trigonal yttrium gallium nitride (YGaN₂) (P3m1)
functional: PBEsol
calculated smallest direct gap: 1.126 eV

rock-salt ZnO (Fm-3m), -1% uniaxial strain along [111]
functional: r2SCAN+D4
calculated smallest direct gap: 3.054 eV
experiment: unstrained ZnO (wurtzite, P63mc): band gap 3.37 eV (bulk)

Cs2Ag2Cd2Te3Se (C2)
functional: r2SCAN+D3(BJ)-ATM
calculated smallest direct gap: 1.360 eV

half-Heusler BiNiSc
functional: HSE06
calculated smallest direct gap: 1.382 eV